First-principles data

[GGA-PBEsol] Hf₃Ir₄Al (space group #123): ρ = 17.14 g/cm^3, energy above the lowest-energy combination of other phases = 20 meV per atom, D(E_F) = 0.39 per eV per atom
[r²SCAN+rVV10] BiInS (space group #12): ρ = 6.59 g/cm^3, energy above the lowest-energy combination of other phases = 50 meV per atom, atomization energy per atom = 3.18 eV/atom
[r2SCAN meta-GGA] Ca₃ReN₃ (space group #63): ρ = 5.24 g/cm^3, energy above the lowest-energy combination of other phases = -17 meV per atom, atomization energy per atom = 5.02 eV/atom, D(E_F) = 0.31 per eV per atom
[r2SCAN meta-GGA] CuAl4As2 (space group R-3m): ρ = 3.81 g/cm^3, atomization energy per atom = 3.73 eV/atom, D(E_F) = 0.21 per eV per atom
[r2SCAN meta-GGA] TlPuO₄ (space group #14): ρ = 8.50 g/cm^3, energy above the lowest-energy combination of other phases = 82 meV per atom, atomization energy per atom = 4.82 eV/atom
[r2SCAN meta-GGA] Bi2Ir2O7 (space group Fd-3m): ρ = 11.01 g/cm^3, energy above the lowest-energy combination of other phases = -9 meV per atom, atomization energy per atom = 4.63 eV/atom, D(E_F) = 0.37 per eV per atom
[r2SCAN meta-GGA] BiMg₂O₄ (space group #227): ρ = 6.19 g/cm^3, energy above the lowest-energy combination of other phases = 59 meV per atom, atomization energy per atom = 4.55 eV/atom, D(E_F) = 0.05 per eV per atom
[r2SCAN meta-GGA] ZrAl3C3 (space group P63/mmc): ρ = 4.23 g/cm^3, energy above the lowest-energy combination of other phases = 27 meV per atom, atomization energy per atom = 6.06 eV/atom, D(E_F) = 0.13 per eV per atom
[r2SCAN meta-GGA] HgZnTe2 (space group I-42d): ρ = 6.82 g/cm^3, energy above the lowest-energy combination of other phases = 5 meV per atom, atomization energy per atom = 1.99 eV/atom
[r²SCAN+rVV10] KLi₂YP₂ (space group #164): ρ = 2.68 g/cm^3, energy above the lowest-energy combination of other phases = 12 meV per atom, atomization energy per atom = 3.66 eV/atom
[r2SCAN meta-GGA] PtGa (space group P-62m): ρ = 12.52 g/cm^3, atomization energy per atom = 4.88 eV/atom, D(E_F) = 0.248 per eV per atom
[r2SCAN meta-GGA] NbTeS₄ (space group #14): ρ = 3.59 g/cm^3, energy above the lowest-energy combination of other phases = 60 meV per atom, atomization energy per atom = 3.98 eV/atom, D(E_F) = 0.18 per eV per atom